## Zr6CN5 (space group P-3m1), neutral Zr monovacancy (site 3 of 3), relative to the pure elements, supercell of 36 atoms
DFT (LDA) results
remark: doubtful: it includes the strain energy of another functional's geometry
formation energy: 4.3 eV

## ordered In0.5Al0.5N (space group P3m1), neutral N monovacancy (next to 3 Al and 1 In), (0001) biaxial strain ε = +1.5% (indexed on the ordered crystal's axes), 36 atoms per cell, elemental reference states
DFT-PBE results
formation energy: 3.3 eV